Simulation summary

Formula	Method	Remark	Result
amorphous S0.53Se0.3Ge0.17	r2SCAN with HSE06's shift	a learned potential made the glass; this method failed a lab check: Tauc gap, between like materials	calculated optical band gap (Tauc) 2.01 eV
amorphous SiC:H (44 at.% Si, 31 at.% C and 25 at.% H, density 2.087 g/cm³)	r2SCAN	a learned potential made the glass	static dielectric constant ε_0 8.55
amorphous Al65Ta35 oxide	r2SCAN with HSE06's shift	a learned potential made the glass	calculated optical band gap (Tauc) 5.12 eV; refractive index at a wavelength of 633 nm 1.839
amorphous SiNH (atomic ratio Si:N:H = 40:11:49, 1.801 g/cc)	r2SCAN+rVV10	a learned potential made the glass	E-modulus 42.7 GPa; mean bond distance 2.083 Å; energy of formation ΔE_f -0.113 eV/atom; hydrostatic pressure 2.2 GPa
amorphous S0.61Ge0.19Se0.13Sb0.07	r2SCAN with HSE06's shift	a learned potential made the glass	refractive index at a wavelength of 1550 nm 2.247
amorphous As45Ga16Se39	r2SCAN with HSE06's shift	a learned potential made the glass; this method failed a lab check: Tauc gap, between like materials	calculated optical band gap (Tauc) 1.11 eV
amorphous Sn0.57In0.2Si0.14Zn0.09Ox	r2SCAN+rVV10	a learned potential made the glass	density ρ 5.937 g cm⁻³; E-modulus 106 GPa; average cation coordination number 5.44; mean bond distance 2.033 Å; energy of formation ΔE_f -1.90 eV/atom
amorphous Te0.58Se0.22Ge0.2	r2SCAN+rVV10	a learned potential made the glass	density ρ 5.172 g cm⁻³; E-modulus 18.9 GPa; mean number of nearest neighbours 2.50; mean bond distance 2.611 Å; energy of formation ΔE_f -0.00157 eV/atom